First-principles data

r2SCAN meta-GGA predicts that HfZrMoS6 [P312] has a density of states within about 0.4 eV of the Fermi energy of 0.637 states/eV per atom.
r2SCAN meta-GGA predicts that the neutral fluorine interstitial in Ge15C [P1, #1] (calculated in a cell of 32 atoms) has a density of states within about 0.4 eV of the Fermi energy of 0.137 states/eV per atom.
r2SCAN meta-GGA predicts that gold substituting for nickel (11-fold site) in VNi [Pnma, #62] (1 out of 16) has a density of states within about 0.4 eV of the Fermi energy of 0.981 states/eV per atom.
HSE06 hybrid DFT gives Ta2Re5 [C2/m] a density of states within about 0.4 eV of the Fermi energy of 0.526 states/eV per atom.
HSE06 hybrid DFT predicts that the neutral boron interstitial in Y2TaPd9 [P4/mmm, #123] (calculated in a cell of 24 atoms) has a density of states within about 0.4 eV of the Fermi energy of 0.467 states/eV per atom.
BEEF-vdW predicts that a neutral vacant barium site (next to 3 Rh) in Ba8Rh3Ag [R-3m, #166] (calculated in a cell of 24 atoms) has a density of states within about 0.4 eV of the Fermi energy of 0.711 states/eV per atom.
DFT (PBEsol) gives platinum substituting for gold in AuCu5Zn2 [Pbam, #55] (1 out of 4) a density of states within about 0.4 eV of the Fermi energy of 0.293 states/eV per atom.
HSE06+D3(BJ) predicts that antimony substituting for tellurium (next to 3 Ta) in Hf2TaS4Te2 [P3m1, #156] (1 out of 8) has a density of states within about 0.4 eV of the Fermi energy of 0.276 states/eV per atom.